Calculated properties

When monoclinic Ti<sub>2</sub>Ta<sub>3</sub> (C2/m) is calculated with r²SCAN, the density of electronic states g(E) within roughly 0.2 eV on either side of the Fermi level is 1.431 states/eV per atom.
We ran HSE on triclinic Cu<sub>2</sub>ZnGeTe<sub>2</sub>Se<sub>2</sub> (P1) and found that its formation energy from the elements is -0.39 eV/atom.
We ran OFR2 on monoclinic InBiS<sub>2</sub> (P2/c) (cell parameters taken from AlBiS<sub>2</sub>) and found that its density of electronic states g(E) within roughly 0.2 eV on either side of the Fermi level is 0.111 states/eV per atom.
When cubic NaMoTl<sub>2</sub>F<sub>6</sub> (Fm-3m) ((111) plane strained biaxially by +2%, remaining dimensions unchanged) is calculated with EV93, the magnetic moment is 0.30 μ_B/atom.